## argon grain-boundary diffusion along the CSL Σ5 (310)[001] symmetric tilt boundary in face-centred cubic rhodium
PBEsol results
remark: the same calculation in r2SCAN missed its lab check
migration barrier of the pair of substitutional Ar and a vacancy on Rh sites (along [001]): 2.04 eV
migration barrier of the pair of substitutional Ar and a vacancy on Rh sites (along [1-30]): 2.27 eV
migration barrier of the Ar interstitial or interstitialcy (along [1-30]): 1.55 eV